Calculated properties

When Ru3Cu2 (space group R-3m) is calculated with SevenNet-l3i5 (machine-learned potential) (remark: without LO-TO splitting), the highest phonon wavenumber at q = 0 (without LO–TO splitting) is 236 cm^-1.

We ran GFN1-xTB (tight binding) on HfTiV2N4 (space group Pmm2) (remark: without LO-TO splitting) and found that its highest phonon wavenumber at q = 0 (without LO–TO splitting) is 639 cm^-1.

When Mn2PdNiSb2 (space group R3m) is calculated with MACE-MPA-0 (machine-learned potential) (remark: without LO-TO splitting), the highest phonon wavenumber at q = 0 (without LO–TO splitting) is 216 cm^-1.

We ran rVV10 on C18H12N6NiS4 (space group P-1) (at 1 GPa) (remark: without LO-TO splitting) and found that its highest phonon wavenumber at q = 0 (without LO–TO splitting) is 3280 cm^-1.

When CAl4I6O (space group R3m) is calculated with rVV10 (remark: without LO-TO splitting), the highest phonon wavenumber at q = 0 (without LO–TO splitting) is 2025 cm^-1.

When C12H11Cl3CoN6 (space group P-1) (at 2 GPa) is calculated with rVV10 (remark: without LO-TO splitting), the highest phonon wavenumber at q = 0 (without LO–TO splitting) is 3210 cm^-1.

We ran PET-MAD-S 1.6 (machine-learned potential) on Si4CSn3 (space group Pmm2) (remark: without LO-TO splitting) and found that its highest phonon wavenumber at q = 0 (without LO–TO splitting) is 713 cm^-1.

We ran DFT-LDA on CuGa2PSe2 (space group I-4m2) (remark: without LO-TO splitting) and found that its highest phonon wavenumber at q = 0 (without LO–TO splitting) is 363 cm^-1.

When CoCu4Ag4 (space group I4/mmm) is calculated with PET-OMat-S (machine-learned potential) (remark: not the ground state; without LO-TO splitting), the highest phonon wavenumber at q = 0 (without LO–TO splitting) is 199 cm^-1.

We ran PET-OMat-S+D3(BJ) (machine-learned potential) on Hg7S2Se2Te3 (space group R3m) (remark: without LO-TO splitting) and found that its highest phonon wavenumber at q = 0 (without LO–TO splitting) is 239 cm^-1.

When ZrW3 (space group Immm) is calculated with GGA-PBEsol (remark: without LO-TO splitting), the highest phonon wavenumber at q = 0 (without LO–TO splitting) is 265 cm^-1.

We ran EAM (force field) on NiPd3 (space group P4/nmm) (remark: without LO-TO splitting) and found that its highest phonon wavenumber at q = 0 (without LO–TO splitting) is 257 cm^-1.

We ran SevenNet-0 (machine-learned potential) on MgCd7SeTe7 (space group Pmm2) (remark: without LO-TO splitting) and found that its highest phonon wavenumber at q = 0 (without LO–TO splitting) is 231 cm^-1.

We ran GGA-PBEsol on Na2SiS3 (space group C2/m) (remark: without LO-TO splitting) and found that its highest phonon wavenumber at q = 0 (without LO–TO splitting) is 578 cm^-1.

When C4H4TlI3N2 (space group P-1) is calculated with rVV10 (remark: without LO-TO splitting), the highest phonon wavenumber at q = 0 (without LO–TO splitting) is 3106 cm^-1.

We ran HSE on Zr2CoZn (space group P4/mmm) (remark: not the ground state; doubtful; without LO-TO splitting) and found that its highest phonon wavenumber at q = 0 (without LO–TO splitting) is 221 cm^-1.

When CsGaCl3 (space group Pm-3m) is calculated with GGA-PBEsol (remark: without LO-TO splitting), the highest phonon wavenumber at q = 0 (without LO–TO splitting) is 179 cm^-1.

We ran PET-OMat-S (machine-learned potential) on TiFe2Al (space group P4/mmm) (-1.5% biaxial strain in the (100) plane) (remark: without LO-TO splitting) and found that its highest phonon wavenumber at q = 0 (without LO–TO splitting) is 370 cm^-1.

When Mn5Pt (space group C2/m) is calculated with GGA-PBEsol (remark: doubtful; without LO-TO splitting), the highest phonon wavenumber at q = 0 (without LO–TO splitting) is 281 cm^-1.

We ran MACE-MPA-0 (machine-learned potential) on In3PBi2 (space group P4/mmm) (remark: doubtful: it relaxed to a cell whose proportions differ from the given one's by over 8%; without LO-TO splitting) and found that its highest phonon wavenumber at q = 0 (without LO–TO splitting) is 106 cm^-1.

We ran PET-OMat-S (machine-learned potential) on SrV2O4 (space group Cmcm) (remark: without LO-TO splitting) and found that its highest phonon wavenumber at q = 0 (without LO–TO splitting) is 643 cm^-1.

We ran PET-MAD-S 1.6 (machine-learned potential) on Lu3Bi3Al2N (space group Fmm2) (remark: without LO-TO splitting) and found that its highest phonon wavenumber at q = 0 (without LO–TO splitting) is 692 cm^-1.

We ran PET-OMAD-S (machine-learned potential) on β-brass (CuZn) (remark: without LO-TO splitting) and found that its highest phonon wavenumber at q = 0 (without LO–TO splitting) is 205 cm^-1.

When GdAlH6 (space group R-3m) is calculated with PET-OMat-S (machine-learned potential) (remark: without LO-TO splitting), the highest phonon wavenumber at q = 0 (without LO–TO splitting) is 1655 cm^-1.